Calculated properties

| crystal | system | functional | remark | ¹⁷O C_Q [MHz] |
|---|---|---|---|---|
| amorphous InGaZnO4 of low density (4.75 g/cm³) | O atom (bonded to 2 In, 1 Ga and 1 Zn; 3.51 Å from the defect) at an O vacancy (charge 0; the missing O was bonded to 2 In and 1 Ga; nearest metals Ga at 1.9 Å, In at 1.9 Å, In at 2.4 Å, Zn at 3.3 Å and Zn at 3.4 Å) | HSE06 on r²SCAN geometries | such values missed their lab check; a learned potential made the glass; the structure isn't a minimum in HSE06; the sign means little, as η is near 1 | -3.47 |